{"compound": "Zr4InSnC2", "space_group": "P-6m2, hexagonal", "method": "r2SCAN meta-GGA", "resistivity rise at 300 K [% per K]": 0.39, "resistivity at 77 K [μΩ cm]": 2.9, "resistivity of 8nm wire along best of three axes at 300 K [μΩ cm]": 28, "current weighted mean free path at 300 K [nm]": 9.8, "Drude lifetime at 300 K [fs]": 16, "electronic thermal conductivity by Wiedemann Franz at 300 K [W/(m K)]": 35}
{"compound": "Sr3Si2P4", "space_group": "C2/c, monoclinic", "method": "r²SCAN with spin–orbit coupling", "remark": "The undoped crystal's own electrons and holes change the coefficient by 10 μV/K or more up to 10¹⁸ per cm³ at 900 K, and the second set's often at heavier doping and lower temperature too. Those values hang on the gap, and on giving electrons and holes the same relaxation time. r2SCAN usually makes a gap too narrow. HSE06 gives these bands a gap of 1.56 eV", "undoped conductivity over relaxation time (best conducting, 600 K) [×10¹⁸ per Ω m s]": 0.00012, "undoped conductivity over relaxation time (best conducting, 900 K) [×10¹⁸ per Ω m s]": 0.010, "undoped conductivity over relaxation time (second, 600 K) [×10¹⁸ per Ω m s]": 0.00010, "undoped conductivity over relaxation time (second, 900 K) [×10¹⁸ per Ω m s]": 0.0084, "undoped conductivity over relaxation time (third, 600 K) [×10¹⁸ per Ω m s]": 2.4e-05, "undoped conductivity over relaxation time (third, 900 K) [×10¹⁸ per Ω m s]": 0.0026}